Formula & Space group & Theory & Bandgap calculated with the PBE0 hybrid functional [eV] \\
\hline
orthorhombic La$_2$BeO$_4$ & Pnma & PBE0 & 5.08 \\
orthorhombic LiTiO(PO$_4$) & - & PBE0 & 5.88 \\